DFT results

h-BN (P6₃/mmc, no. 194), N-O pair (N_B–O_N), at the measured lattice, charge 0, spin 1/2, about Cs symmetry, nucleus: B with 3 N at 1.46 to 1.48 Å, 2.49 Å from the atom with the most spin, mean of 2 alike | hybrid DFT (HSE06) | quadrupole coupling eQVzz/h of ¹¹B: 3.45 MHz | field-gradient asymmetry η: 0.09 | net spin on the atom (in its Voronoi cell): 0.038 electrons | net s spin on the atom (in its PAW sphere): 0.003 electrons | net p spin on the atom (in its PAW sphere): 0.020 electrons